With DFT-r2SCAN, we obtain for MgSnZn₄O₆ [P3] (remark: doubtful: it includes the strain energy of another functional's geometry) a formation energy of -1.76 eV per atom.

With DFT (LDA), we obtain for Cs₃PoF [Pm-3m] a formation energy of -1.95 eV per atom.

With DFT-PBEsol, we obtain for Ta₃Nb₄Ru₆ [R-3m] a volume of 15.9 Å³ per atom.

Calculations on Sr3Cu2Zn2As4 [P-3m1] (+2.4% biaxial strain in the (0001) plane) with SevenNet-l3i5 (machine-learned potential) yield a volume of 23.5 Å³ per atom.